Simulation summary

When an M-phase (P21/c) ZrO2 (-111) film with 6 layers of metal ions and vacuum on both sides (bare, doped with 1 N for O and 1 F for O per 44 Å² cell, dopants in the outermost cation layer) is calculated with PBEsol on r2SCAN+rVV10 geometries (remark: not checked against measurements), the solution energy (taking up HF and NH3 and giving off H2O) is 0.852 eV per N and the change on doping in the vacuum-level step (face near the dopants minus far face) is -0.28 eV.
When a freestanding rutile-type SnO2 (P42/mnm) nanosheet with (110) faces and a thickness of 6 cation layers (2×1 cell, bare, doped with 2 N for O and 1 O vacancy per 43 Å² cell, dopants in the outermost cation layer) is calculated with PBEsol on r2SCAN+rVV10 geometries (remark: not checked against measurements), the solution energy (taking up NH3 and giving off H2O) is 1.537 eV per N and the change on doping in the vacuum-level step (face near the dopants minus far face) is -0.46 eV.
We ran LDA on r2SCAN+rVV10 geometries on a free-standing (101) film of 6 cation layers cut from tetragonal (P42/nmc) Hf0.5Zr0.5O2 (indexed on a 3.6 × 3.6 × 5.2 Å cell, Hf and Zr in alternate planes, bare, doped with 1 N for O and 1 F for O per 45 Å² cell, dopants in the outermost cation layer) (remark: not checked against measurements; the doped film is only metastable) and found that its solution energy (taking up HF and NH3 and giving off H2O) is 0.942 eV per N and its change on doping in the vacuum-level step (face near the dopants minus far face) is -0.20 eV.